First-principles data

BiBr<sub>2</sub>I<sub>4</sub>K<sub>2</sub>Tl [P1] by GGA-PBEsol => E<sub>f</sub> -1.14 eV atom⁻¹
Al<sub>2</sub>As<sub>4</sub>PSb<sub>3</sub> [R3m] by GGA-PBEsol (remark: without LO-TO splitting) => highest-frequency Γ mode without LO–TO splitting 374 1/cm
AgBaPdZn [R3m] by r²SCAN-L => density of states N(E) averaged over approximately E<sub>F</sub> ± 0.2 eV 0.421 states/eV per atom, Fermi velocity averaged over the Fermi surface 5.675 10⁵ m/s
As<sub>4</sub>C<sub>5</sub> [R3c] by rVV10 => E<sub>f</sub> 1.26 eV atom⁻¹
cubic antiperovskite OSnSr<sub>3</sub>, +0.8% uniaxial deformation along [001] by r²SCAN => lowest zone-center optical phonon frequency (negative if imaginary) 83.56 1/cm
C<sub>4</sub>Si<sub>3</sub>Zr [R3m], lattice parameters set to TiSi<sub>3</sub>C<sub>4</sub> values by mBEEF => calculated E<sub>g</sub>^dir 1.436 eV
SnSi7C8 [R3m] by LC-ωPBE+SOC => calculated E<sub>g</sub> 6.17 eV
Rb3I2ClF6 [C2/m] by GGA-PBEsol => electron effective mass m* 0.93 m_0
Ga<sub>2</sub>LaMg [P4/mmm] by SCAN => atomic volume 23.1 Å³ per atom
HNTi [F-43m] by PET-OMat-S (machine-learned potential) (remark: without LO-TO splitting) => highest-frequency Γ mode without LO–TO splitting 1118 1/cm
Br<sub>2</sub>Cl<sub>4</sub>Cs<sub>2</sub>Hf [C2/m] by GGA-PBEsol => Voigt–Reuss–Hill shear modulus 5.15 GPa, Young's modulus E in the Hill approximation 13.45 GPa, ν (Hill average) 0.306, speed of sound (longitudinal, polycrystalline) 2.061 km/s, shear sound speed (polycrystalline) 1.090 km/s
La<sub>2</sub>NSnY [P4/mmm] by PET-OMAD-S (machine-learned potential) => lowest zone-center optical phonon frequency (negative if imaginary) 39.13 1/cm